First-principles data

According to TM, Co1 Fe1 Mn1 Ti1 [F-43m] (remark: doubtful) has a calculated band gap of 0.0 eV.
At the HSE06+D3(BJ) level, O1 Sb1 Se1 [C2] shows a calculated band gap of 1.3 eV.
According to HSE12s, TaNbSn2S4Se4 [P-1] has a calculated band gap of 0.0 eV.
According to PBEsol+SOC, a thin (100)-oriented layer of Ni2 Si1 (about 8 Å thick) has a calculated band gap of 0.0 eV.
According to DFT-HSE06, Ba1 Bi2 Li2 Sr1(11-20) surface [P-3m1] (4.9 Å film) has a calculated band gap of 1.0 eV.
At the GW (G₀W₀@r2SCAN) level, S1 Se2 Sr6 Te3 [Cm] shows a calculated band gap of 3.0 eV.
According to DFT-HSE06, La2 O6 Pb1 Sn1 [R3] has a calculated band gap of 3.8 eV.
At the mBEEF level, YbHO2 [P21/m] (remark: 4f levels left out) shows a calculated band gap of 5.1 eV.
According to HISS, Mg1 Se2 Zr1(11-20) surface [P63/mmc] (9.3 Å film) has a calculated band gap of 0.2 eV.
According to HSE12s, a (110) film of V2Mo (about 11 Å thick, with Ge for the outermost V) has a calculated band gap of 0.0 eV.
According to rVV10, Cl1 Er1 H1 [R-3m] has a calculated band gap of 0.0 eV.
According to DFT-PBEsol, In1 Pt1 Zn1 Zr1 [F-43m] has a calculated band gap of 0.0 eV.
According to DFT-HSE06, the (10-10) surface of La3Pt2In3 [P-62m] (20.2 Å film) has a calculated band gap of 0.0 eV.
At the DFT-r2SCAN level, the (110) surface of TaPtCuZn [F-43m] (13.0 Å film) shows a calculated band gap of 0.0 eV.
At the DFT-HSE06 level, Rh1 Sn2(111) surface [Fm-3m] (10.9 Å film) shows a calculated band gap of 0.0 eV. In the lab, bulk Rh1 Sn2 (C16, I4/mcm) shows a band gap of 0 eV (a metal, no gap).
At the DFT-HSE06 level, Cs2 O4 U1(100) surface [I4/mmm] (6.6 Å film) shows a calculated band gap of 2.5 eV.